B2F6Te (P2_1); DFT-HSE06; calculated least direct gap: 2.58 eV
CHfNTi (R-3m); DFT-PBEsol; net moment: 0.00 μB per atom
C3HfTi2 (P-3m1); DFT-r2SCAN; volume: 10.9 Å³ per atom
Ca3HgO6 (C2); r2SCAN for the defects, against the other code's G0W0 band edges; p-type doping limit above G0W0's valence-band top: 0.37 eV; n-type doping limit below G0W0's conduction-band bottom: 1.06 eV
In31MoS8Se40 (P1); r2SCAN+rVV10; bulk modulus: 45 GPa
GeNbO6Sr2 (Fm-3m); DFT-r2SCAN; largest atomic moment: 0.43 μB; magnetisation: 0.00 T
CsHf16Sb8Si16Te8 (C2/m); r2SCAN+rVV10; net moment: 0.00 μB per atom
O2Se (Pm); r2SCAN+rVV10; energy of formation: -0.70 eV per atom [lab value: O2Se (tetragonal, P42/mbc): formation enthalpy -225.4 kJ/mol (298.15 K)]
Al3O12Ti2Y3 (Ia-3d); DFT-HSE06; calculated band gap: 2.63 eV
Ir7Ta (Fm-3m); DFT-r2SCAN; density: 21.81 g/cm³; energy above competing phases: 44 meV/atom; cohesive energy: 7.56 eV/atom; states at Fermi level: 0.75 per eV per atom
BCo2Fe (Pnma); DFT-r2SCAN; calculated band gap: 0.00 eV
MnN (F-43m); DFT-r2SCAN; volume: 11.0 Å³ per atom